First-principles data

Formula	Symmetry	Case	Theory	Remark	Result
In6Sn	R-3	(11-20) surface, 14.0 Å thick	GGA-PBEsol	-	mean nearest-neighbour distance 3.175 angstrom; geometric slab thickness excluding atomic radii 12.68 angstrom; minimum interatomic distance 3.147 angstrom
BaScV2O8	P-3m1	neutral Sc antisite on the vanadium site (Sc_V), 36-atom host supercell	r²SCAN	-	average outward breathing displacement of the defect's nearest neighbours 0.241 angstrom; maximum host-atom displacement Δr_max 0.543 angstrom
HfTiIrAl8	I4/mmm	-	TM	-	theoretical band gap Eg 0.00 eV
Au4CuGa	Cmmm	(010) surface, 10.9 Å thick	r²SCAN+D3(BJ)-ATM	-	surface energy per unit area 1.09 J/m2
Ca2MnSbO6	C2/m	As substituting for Sb, 1 in 4	GGA-PBEsol	not the ground state	M_tot per cell 16 μ_B; largest atomic spin magnetic moment 3.256 μ_B
YSc2N3	Cmcm	(100) surface, 5.7 Å thick	r²SCAN	-	theoretical band gap Eg 1.67 eV
Sc2O	P-3m1	(11-20) surface, 4.8 Å thick	vdW-DF3-opt1	doubtful: it includes the strain energy of another functional's geometry	surface energy per unit area 1.48 J/m2
La2NiSb	Pnma	-	SevenNet-0 (machine-learned potential)	-	lowest ω_opt(Γ) (< 0 if imaginary) 34.46 cm^-1
ordered In0.4Ga0.6P0.8As0.2	Cm	(010) surface, 4.0 Å thick	HSE	-	theoretical band gap Eg 2.48 eV
HfSnPtSe6	R3	-	HSE06+D3(BJ)	-	effective mass of electrons 1.14 m_0
HfTi3P5	Cm	-	r²SCAN	-	R(589 nm) 48.53 %; refractive index n (λ = 589 nm) 3.309; extinction coefficient k at 589 nm 2.674; refractive index n (λ = 193 nm) 1.678; extinction coefficient k at 193 nm 2.061
NiAs-type magnesium telluride	P6_3/mmc	(11-20) surface, 12.5 Å thick	GGA-PBEsol	-	surface energy per unit area 0.50 J/m2
Hf3WC4	C2/m	-	r²SCAN	-	volume per atom 11.8 Å³/atom
Cd4Se3Te	P-4m2	neutral Te-on-Se antisite (site 2 of 2), 32-atom cell	HSE	-	average outward breathing displacement of the defect's nearest neighbours 0.127 angstrom; maximum host-atom displacement Δr_max 0.130 angstrom
In7NP6	Cm	Sb-on-P substitution (Sb_P) (site 3 of 3), substituted fraction x = 1/12	mBEEF	doubtful: it includes the strain energy of another functional's geometry	substitutional energy 0.66 eV
Sc3AgIn2	P4/mmm	(110) surface, 7.1 Å thick	r²SCAN	-	mean nearest-neighbour distance 2.982 angstrom; geometric slab thickness excluding atomic radii 5.002 angstrom; minimum interatomic distance 2.773 angstrom